First-principles data

Task: estimate the HSE06 hybrid DFT result for Cs2BaCd2S4 [C2/m].
Answer: density 4.257 g/cm³, nearest-neighbor distance averaged over all atoms 2.837 Å, lattice parameter a 17.00 Å, lattice parameter b 4.399 Å, length of lattice vector c 8.433 Å and conventional unit-cell parameter β 110.7 degrees

Task: estimate the r2SCAN meta-GGA result for Zn4AgCu3Li [Imm2].
Answer: density 7.899 g/cm³, nearest-neighbor distance averaged over all atoms 2.585 Å, lattice parameter a 3.735 Å, lattice parameter b 8.026 Å, length of lattice vector c 7.952 Å and average bond length from Ag to its 12 closest atoms 2.696 Å

Task: estimate the HSE06+D3 result for Zr2SO3I4 [P1].
Answer: density 4.468 g/cm³, nearest-neighbor distance averaged over all atoms 2.227 Å, lattice parameter a 6.820 Å, lattice parameter b 6.881 Å, length of lattice vector c 7.462 Å and mean nearest-neighbor distance dNN(S) 1.691 Å

Task: estimate the r2SCAN meta-GGA result for Ga2Al6As6BiSb [Cm].
Answer: density 4.546 g/cm³, nearest-neighbor distance averaged over all atoms 2.490 Å, lattice parameter a 28.04 Å, lattice parameter b 4.103 Å, length of lattice vector c 7.101 Å and conventional unit-cell parameter β 104.7 degrees

Q: What does r2SCAN meta-GGA give for In4CdZn3La4Mg4 [P-43m]?
A: The density is 5.918 g/cm³, the nearest-neighbor distance averaged over all atoms is 3.164 Å, the lattice parameter a is 7.360 Å, the average bond length from Zn to its 8 closest atoms is 3.175 Å and the average bond length from Cd to its 8 closest atoms is 3.223 Å.

Q: What does r2SCAN meta-GGA give for VTaZnO6 [Cm]?
A: The density is 6.233 g/cm³, the nearest-neighbor distance averaged over all atoms is 1.811 Å, the lattice parameter a is 9.539 Å, the lattice parameter b is 3.675 Å, the average bond length from V to its 4 closest atoms is 1.795 Å and the average bond length from Ta to its 4 closest atoms is 1.891 Å.

Q: What does r2SCAN meta-GGA give for AlMoNiB2 [C2/m]?
A: The density is 6.418 g/cm³, the nearest-neighbor distance averaged over all atoms is 2.023 Å, the lattice parameter a is 6.547 Å, the lattice parameter b is 5.769 Å, the length of lattice vector c is 6.020 Å and the conventional unit-cell parameter β is 112.3 degrees.

Task: estimate the DFT (PBEsol) result for Zn8AuCd3Ca4 [Cm].
Answer: density 6.338 g/cm³, nearest-neighbor distance averaged over all atoms 2.719 Å, lattice parameter a 9.243 Å, lattice parameter b 13.29 Å, length of lattice vector c 5.680 Å and conventional unit-cell parameter β 113.9 degrees

Q: What does r2SCAN meta-GGA give for Pb3GeSi4C4Sn4 [C2]?
A: The density is 6.814 g/cm³, the nearest-neighbor distance averaged over all atoms is 2.192 Å, the lattice parameter a is 7.765 Å, the lattice parameter b is 10.65 Å, the length of lattice vector c is 7.842 Å and the conventional unit-cell parameter β is 92.79 degrees.

Task: estimate the r2SCAN meta-GGA result for MgCdHg8S8Se2 [C2].
Answer: density 6.790 g/cm³, nearest-neighbor distance averaged over all atoms 2.551 Å, lattice parameter a 5.963 Å, lattice parameter b 29.66 Å, length of lattice vector c 5.962 Å and conventional unit-cell parameter β 90.01 degrees

Q: What does r2SCAN meta-GGA give for Pt12V3Ta [Fmm2]?
A: The density is 18.61 g/cm³, the nearest-neighbor distance averaged over all atoms is 2.716 Å, the lattice parameter a is 8.986 Å, the lattice parameter b is 11.03 Å, the length of lattice vector c is 9.634 Å and the average bond length from V to its 12 closest atoms is 2.753 Å.

Q: What does DFT (PBEsol) give for Ti4H7F [P-43m]?
A: The density is 3.978 g/cm³, the nearest-neighbor distance averaged over all atoms is 1.913 Å, the lattice parameter a is 4.495 Å, the average bond length from H to its 4 closest atoms is 1.934 Å and the average bond length from F to its 4 closest atoms is 2.050 Å.

Task: estimate the r2SCAN meta-GGA result for MnTiHfMg3N6 [C2].
Answer: density 6.049 g/cm³, nearest-neighbor distance averaged over all atoms 2.097 Å, lattice parameter a 5.257 Å, lattice parameter b 9.113 Å, length of lattice vector c 5.315 Å and conventional unit-cell parameter β 109.1 degrees

Q: What does r2SCAN meta-GGA give for MoBi2O6 [Aea2]?
A: The density is 8.001 g/cm³, the nearest-neighbor distance averaged over all atoms is 1.974 Å, the lattice parameter a is 5.566 Å, the lattice parameter b is 16.32 Å, the length of lattice vector c is 5.573 Å and the average bond length from Mo to its 4 closest atoms is 1.811 Å.
Experimentally, MoBi2O6 (γ'') has a density of 7.85 g/cm³ (X-ray density, X-ray diffraction).

Task: estimate the HSE06 hybrid DFT result for In2AuAgO4 [P2/m].
Answer: density 8.403 g/cm³, nearest-neighbor distance averaged over all atoms 2.092 Å, average bond length from Ag to its 2 closest atoms 2.111 Å and average bond length from Au to its 2 closest atoms 2.029 Å

Task: estimate the r2SCAN meta-GGA result for NiCo3Pd2Fe2Mn4 [I4mm].
Answer: density 8.386 g/cm³, nearest-neighbor distance averaged over all atoms 2.507 Å, lattice parameter a 4.147 Å, length of lattice vector c 17.96 Å, average bond length from Ni to its 12 closest atoms 2.655 Å and average bond length from Co to its 12 closest atoms 2.648 Å

Task: estimate the HSE06 hybrid DFT result for Ag2K2Rb2AsP [Pm].
Answer: density 3.797 g/cm³, nearest-neighbor distance averaged over all atoms 2.961 Å, average bond length from P to its 2 closest atoms 2.449 Å and average bond length from As to its 2 closest atoms 2.548 Å

Q: What does HSE06 hybrid DFT give for Bi2LiK2Cs3 [R-3m]?
A: The density is 4.201 g/cm³, the nearest-neighbor distance averaged over all atoms is 3.409 Å, the lattice parameter a is 6.395 Å, the length of lattice vector c is 30.19 Å and the average bond length from Cs to its 14 closest atoms is 4.164 Å.

Q: What does r2SCAN meta-GGA give for HgCd5S3Se3 [Cm]?
A: The density is 5.559 g/cm³, the nearest-neighbor distance averaged over all atoms is 2.579 Å, the lattice parameter a is 15.73 Å, the lattice parameter b is 4.262 Å, the length of lattice vector c is 10.12 Å and the conventional unit-cell parameter β is 105.3 degrees.

Q: What does DFT (PBEsol) give for PdPt5 [P2/m]?
A: The density is 19.83 g/cm³, the nearest-neighbor distance averaged over all atoms is 2.709 Å and the average bond length from Pd to its 12 closest atoms is 2.819 Å.

Q: What does r2SCAN meta-GGA give for PdHf6Sb [Pm-3]?
A: The density is 13.10 g/cm³, the nearest-neighbor distance averaged over all atoms is 2.778 Å, the lattice parameter a is 5.482 Å and the average bond length from Hf to its 14 closest atoms is 3.186 Å.

Q: What does r2SCAN meta-GGA give for Zn2Au2Pd3Ni [Fmmm]?
A: The density is 12.77 g/cm³, the nearest-neighbor distance averaged over all atoms is 2.694 Å, the lattice parameter a is 7.586 Å, the lattice parameter b is 7.652 Å, the length of lattice vector c is 8.088 Å and the average bond length from Ni to its 12 closest atoms is 2.750 Å.

Task: estimate the r2SCAN meta-GGA result for Ga3In3Zn2Sr2 [C2].
Answer: density 6.102 g/cm³, nearest-neighbor distance averaged over all atoms 2.784 Å, lattice parameter a 6.402 Å, lattice parameter b 11.40 Å, length of lattice vector c 6.410 Å and conventional unit-cell parameter β 90.33 degrees

Q: What does r2SCAN meta-GGA give for Sn6CuAg5 [R-3]?
A: The density is 8.108 g/cm³, the nearest-neighbor distance averaged over all atoms is 2.737 Å, the lattice parameter a is 7.500 Å, the length of lattice vector c is 16.59 Å, the average bond length from Cu to its 8 closest atoms is 2.730 Å and the average bond length from Ag to its 8 closest atoms is 2.857 Å.